Computed values

CdHgZn₃Se₅ (space group Imm2) was studied in SCAN, where its computed lowest direct bandgap equals 0.798 eV.
Si3Ge5 (space group Pmm2) was studied in SCAN, where its computed lowest direct bandgap equals 0.826 eV.
ZnPb3Te4 (space group R3m) was studied in HSE12s, where its computed lowest direct bandgap equals 1.494 eV.
SbNTe (space group P2₁/c) (+3% biaxial strain in (001), no Poisson relaxation) was studied in GW (G₀W₀@r²SCAN), where its computed lowest direct bandgap equals 1.812 eV.
Cu₂CdSnSeTe₃ (space group Cm) (uniaxially strained by +3% along [010]) was studied in HISS, where its computed lowest direct bandgap equals 1.017 eV, its E_strain equals 4.870 meV atom⁻¹ and its uniaxial stress (tension positive) equals 1.806 GPa.
Within HSE06+D3, C₂BiO₃ (space group C2/m) ((100)-plane biaxial strain: -0.8%) is found to have a computed lowest direct bandgap of 3.847 eV, an E_strain of 1.046 meV atom⁻¹ and an average in-plane stress (σxx + σyy)/2 (tensile > 0) of -1.222 GPa.
Rb₂TlPO₄ (space group I-42m) was studied in r²SCAN, where its computed lowest direct bandgap equals 3.558 eV.
Within PBEsol, CdZn4O5 (space group I4/mmm) (on the lattice of MgZn4O5) (remark: doubtful: the gap is so narrow that the bands may be crossed or inverted) is found to have a computed lowest direct bandgap of 2.281 eV.